First-principles data

Compound	Symmetry	Case	Method	Remark	E_surf [J/m^2]	lab value
WTiN2	P-3m1	(10-10) surface, 4.9 Å film	DFT (PBEsol)	doubtful: it includes the strain energy of another functional's geometry	2.20	-
corundum-type titanium(III) oxide(0001) surface	-	7.0 Å thick film	AM05	-	1.81	-
MgCuAl2(001) surface	No. 63	7.0 Å thick film	DFT (PBEsol)	-	1.56	-
MgZn4S5	Imm2	(100) surface, 7.6 Å film	PET-OMat-S (machine-learned potential)	-	0.43	-
β-tin nitride(0001) surface	No. 176	6.9 Å thick film	DFT (PBE)	doubtful: it includes the strain energy of another functional's geometry	1.31	-
HfTaNbC3(11-20) surface	No. 156	9.5 Å thick film	MACE-MPA-0 (machine-learned potential)	-	2.84	-
delta-AuSn(10-10) surface	No. 194	7.6 Å thick film	DFT (PBE)	-	0.54	-
Al3P2As	Imm2	(010) surface, 5.9 Å film	WC	doubtful: it includes the strain energy of another functional's geometry	1.02	-
OsSbS(001) surface	No. 14	8.7 Å thick film	DFT (PBEsol)	-	1.41	-
Ni2Cu3(001) surface	No. 12	8.0 Å thick film	EAM (force field)	-	2.07	-
Pd3CuSn4(10-10) surface	No. 164	7.1 Å thick film	optB88-vdW	doubtful: it includes the strain energy of another functional's geometry	1.10	-
Hf2CSi(100) surface	No. 31	6.4 Å thick film	PET-OMat-S (machine-learned potential)	-	2.12	-
ordered In0.25Al0.75(110) surface	No. 47	9.6 Å thick film	PET-OMat-S (machine-learned potential)	-	0.50	-
face-centered cubic gold(111) surface	-	16.5 Å thick film	PET-MAD-S 1.6 (machine-learned potential)	-	0.83	Au (Fm-3m): mean surface energy 1.39 J/m² (at the melting point)
TaWN2(11-20) surface	No. 156	6.1 Å thick film	DFT (PBEsol)	doubtful: the reference from which the result counts may be unsound	1.47	-
GaInAsBi	R3m	(11-20) surface, 6.7 Å film	WC	doubtful: it includes the strain energy of another functional's geometry	0.48	-
ordered Hf0.5Ti0.5N(110) surface	No. 123	8.8 Å thick film	DFT (PBE)	doubtful: it includes the strain energy of another functional's geometry	1.40	-
Al5N2P2As(11-20) surface	No. 160	3.6 Å thick film	SevenNet-0 (machine-learned potential)	-	0.29	-
BN	F-43m	(110) surface, 16.6 Å film	DFT (PBEsol)	doubtful: it includes the strain energy of another functional's geometry	3.13	-
InGaAlP3(11-20) surface	No. 156	6.0 Å thick film	PET-OMat-S (machine-learned potential)	-	0.72	-
ordered Hf0.5Zr0.5S2(100) surface	No. 119	5.1 Å thick film	DFT (PBE)	-	0.21	-
In3AsSb2(010) surface	No. 44	13.5 Å thick film	r2SCAN meta-GGA	-	0.44	-
LaRhGe3(100) surface	No. 107	8.8 Å thick film	r2SCAN meta-GGA	-	1.04	-
TiCrC2(10-10) surface	No. 166	4.3 Å thick film	PET-OMat-S (machine-learned potential)	-	2.99	-
fcc titanium(001) surface	-	8.2 Å thick film	MEAM (force field)	-	2.17	Ti (P63/mmc): mean surface energy 1.7 J/m²
KNi2Se2(100) surface	No. 139	3.9 Å thick film	DFT (PBEsol)	-	0.40	-
HfSnO4(010) surface	No. 65	6.9 Å thick film	DFT (PBEsol)	doubtful: it includes the strain energy of another functional's geometry	1.09	-
SrH2	Fm-3m	(111) surface, 10.2 Å film	WC	doubtful: it includes the strain energy of another functional's geometry	0.35	-
rutile tin dioxide(100) surface	No. 136	11.9 Å thick film	r2SCAN meta-GGA	doubtful: it includes the strain energy of another functional's geometry	1.48	-
RuIr(11-20) surface	No. 166	8.1 Å thick film	DFT-LDA	doubtful: it includes the strain energy of another functional's geometry	3.57	-
CdSn2O3(100) surface	No. 12	9.1 Å thick film	DFT (PBE)	-	0.43	-
CsRbFCl(110) surface	No. 99	9.5 Å thick film	r2SCAN meta-GGA	doubtful: it includes the strain energy of another functional's geometry	0.11	-